Calculated properties

DFT (r2SCAN) run on NiCu3In2 [P-3m1], +1.2% (10-10) biaxial strain finished: average DOS within approximately ±0.2 eV of the Fermi level = 0.296 states/eV per atom, E(ε) − E(0) = 1.784 meV/atom, average of the two in-plane principal stresses (tension taken as positive) = 1.759 GPa